Computed values

cubic perovskite thallium manganese fluoride, uniaxially strained by +1.5% along [001]
functional: DFT-LDA
hole mass (harmonic mean over directions): 3.087 m_e
largest spin moment on one atom: 4.767 μB
measured: unstrained TlMnF3 (cubic perovskite, Pm-3m): ordered moment 4.9 μB (for Mn, 4.2 K, neutron diffraction)